Calculated properties

vdW-DF run on monoclinic BrCoTe (C2/m, #12), Co_Te^{0} defect, supercell size: 36 atoms finished: cell spin magnetic moment = 4.98 μ_B, maximum site-projected spin moment = 2.213 μ_B
DFT (PBEsol) run on rhombohedral CsLaTe2 (R-3m, #166), (11-20) surface plane, 7.0-Å-thick slab finished: conduction band minimum below the vacuum level = 2.74 eV
hybrid DFT (HSE06) run on tetragonal ordered Ge0.25Si0.75 (P-4m2, #115), P_Ge defect (site 1 of 2), sublattice concentration 1/12 (remark: doubtful) finished: substitution energy = 0.46 eV
SOGGA run on CaS2Y, (110) slab, around 11 Å thick, {100} surface in the parent cubic setting (remark: doubtful) finished: E_vac − EF = 2.17 eV
DFT (r2SCAN) run on rhombohedral GeHf2Sb (R3m, #160), Bi_Sb defect, sublattice concentration 1/13 finished: cell length a = 3.907 Å, unit cell dimension c = 20.08 Å, ⟨dNN⟩ (dopant site, 6-fold coordination) = 2.979 Å, atomic volume change ΔΩ/Ω0 = 0.258 %
DFT (PBEsol) run on orthorhombic F2KO2P (Pnma, #62), Va_P^{0} defect, supercell size: 24 atoms finished: cell spin magnetic moment = 3 μ_B, maximum site-projected spin moment = 0.662 μ_B
AM05 run on orthorhombic Ca2CuO3 (Immm, #71) finished: electronic DOS in a window of about ±0.4 eV centered on the Fermi energy = 0.130 states/eV per atom
DFT (r2SCAN) run on trigonal MgO3Zn2 (P3m1, #156), Li_Zn defect (site 4 of 4), sublattice concentration 1/16 finished: cell length a = 3.244 Å, unit cell dimension c = 15.44 Å, ⟨dNN⟩ (dopant site, 4-fold coordination) = 1.987 Å, atomic volume change ΔΩ/Ω0 = -0.727 %
DFT (r2SCAN) run on Ti2RuNi2Al5 (P4/mmm), Cd substituting for Al (13-fold site), 1 in 20 finished: electronic DOS in a window of about ±0.4 eV centered on the Fermi energy = 0.584 states/eV per atom
hybrid DFT (HSE06) run on B1 SSr, (001) surface plane, 12.0-Å-thick slab finished: calculated E_gap = 3.55 eV [experimental value: bulk SSr (face-centred cubic, Fm-3m): band gap 4.3 eV]
PBEsol+DMFT run on CoIr3, (100) slab, ≈8 Å thick, Co → Rh substitution at the outermost Co sites finished: maximum long-time d-shell magnetic moment in the paramagnetic phase = 0.526 μ_B, instantaneous d-shell moment (maximum over sites) = 1.564 μ_B, mass enhancement m*/m = 1.181
DFT (r2SCAN) run on tetragonal Ni2Si2Ti (P4/nmm, #129), (100) surface plane, 3.6-Å-thick slab finished: mean nearest-neighbor separation = 2.287 Å, film thickness (nucleus to nucleus) = 2.246 Å, minimum distance between any two atoms = 2.201 Å
DD-RSH-CAM run on monoclinic Gd2Ge2O7 (C2/m, #12), N_O defect (site 3 of 3), sublattice concentration 1/21 finished: calculated energy gap between occupied and unoccupied states = 5.008 eV, cell spin magnetic moment = 43 μ_B, maximum site-projected spin moment = 6.981 μ_B
EAM (force field) run on FeCoNi8 (P4/m) finished: volume per atom = 11.0 Å³ per atom
DFT (r2SCAN) run on InAl4Te7 (Pmn21), Ga substituting for In, 1 in 4 finished: cell length a = 17.27 Å, lattice parameter b = 7.079 Å, unit cell dimension c = 6.941 Å, ⟨dNN⟩ (dopant site, 7-fold coordination) = 3.579 Å, atomic volume change ΔΩ/Ω0 = -0.116 %
HISS run on orthorhombic BiInSe3 (Pnma, #62), (100) surface plane, 4.9-Å-thick slab (remark: doubtful: it includes the strain energy of another functional's geometry) finished: surface energy σ = 0.23 J m⁻²